First-principles data

Crystal	Case	Functional	Remark	Result
4H-carborundum	V_C-N_C associate, 4H polytype, charge 0, spin 1/2, on the hexagonal site of C and the quasi-cubic site of C, about Cs symmetry, nucleus: Si with 4 C at 1.88 to 1.91 Å, 3.11 Å from the atom with the most spin, mean of 2 alike	HSE06	the isotropic part lacks core polarization	isotropic ²⁹Si hyperfine coupling a -10.1 MHz; axial ²⁹Si hyperfine coupling b (A∥ = a + 2b) -0.93 MHz
clean CoSi2(111) surface with Si–Co–Si trilayer termination	Si atom (bonded to 2 H and 2 N) of intact adsorbed SiH2(NHtBu)2, adsorbed at an areal density of 0.91/nm²	r2SCAN ΔSCF on r2SCAN+rVV10 geometries	not checked against measurements; at best metastable, as a reacted form is lower	core-level Si 2p3/2 binding-energy shift (relative to Si bonded to 2 H and 2 N in gaseous SiH2(NHtBu)2, after adding the adsorbate-free surface's work function) 0.07 eV; initial-state part of the Si 2p3/2 shift (relative to Si bonded to 2 H and 2 N in gaseous SiH2(NHtBu)2, after adding the adsorbate-free surface's work function) 2.07 eV; final-state (screening) part of the Si 2p3/2 shift (relative to Si bonded to 2 H and 2 N in gaseous SiH2(NHtBu)2, after adding the adsorbate-free surface's work function) -2.00 eV